formula & system & theory & remark & M$_{tot}$ (spin) for charge state +1 [μ_B] & nearest-neighbor distance of the Mg atom, to O, charge state +1 [Å] & IAO partial charge on Mg (charge state +1) [e] & Hirshfeld spin moment of the As atom carrying the most spin, charge state +1 [μ_B] \\
\hline
Ga dangling bond (backed by two As and one O) with Mg in place of the Ga near the interface of Al2O3 on Ga-terminated GaAs(001) & 0.7 Å into the GaAs from interface 1, the upper cation-terminated (001) face of GaAs against Al2O3 & hybrid DFT (HSE06) & one site in one model; the defect moves or rebonds away from this site & 1 & 1.944 & 1.60 & 0.58 \\